Compound & Symmetry & Case & Method & Remark & Result \\
\hline
HfMo$_{2}$O$_{8}$ & #164 & -1.2% biaxial strain in the (0001) plane & vdW-DF & doubtful: it relaxed to a cell whose proportions differ from the given one's by over 8% & strain energy E$_{s}$ 1.740 meV atom⁻¹; average in-plane normal stress (+ tensile, − compressive) -1.391 GPa \\
SrGa$_{4}$O$_{7}$ & #15 & +1.5% uniaxial strain along [010] & DFT (PBEsol) & - & strain energy E$_{s}$ 1.139 meV atom⁻¹; axial stress under uniaxial loading (tensile positive) 1.742 GPa \\
ordered Sn$_{0.75}$Ge$_{0.25}$Se & #6 & -2.25% uniaxial strain along [010], other dimensions held & r2SCAN+rVV10 & - & strain energy E$_{s}$ 3.445 meV atom⁻¹; axial stress under uniaxial loading (tensile positive) -1.906 GPa \\
BN & #216 & +3.6% uniaxial strain along [111] & DFT-LDA & - & strain energy E$_{s}$ 22.04 meV atom⁻¹; axial stress under uniaxial loading (tensile positive) 32.87 GPa \\
BaBi$_{2}$O$_{4}$ & #12 & +2.4% biaxial strain in the (100) plane & rVV10 & - & strain energy E$_{s}$ 4.819 meV atom⁻¹; average in-plane normal stress (+ tensile, − compressive) 1.589 GPa \\
NaInSe$_{2}$ & #164 & -1% biaxial strain in the (0001) plane & PET-OMat-S (machine-learned potential) & - & strain energy E$_{s}$ 1.443 meV atom⁻¹; average in-plane normal stress (+ tensile, − compressive) -0.935 GPa \\
HfTa$_{2}$WO$_{10}$ & #99 & +3.6% shear strain between [110] and [001] & DFT (PBEsol) & - & strain energy E$_{s}$ 0.358 meV atom⁻¹; σ$_{shear}$ 0.511 GPa \\
α-Ca & - & +1.5% uniaxial strain along [111] & MACE-MPA-0 (machine-learned potential) & - & strain energy E$_{s}$ 1.084 meV atom⁻¹; axial stress under uniaxial loading (tensile positive) 0.540 GPa \\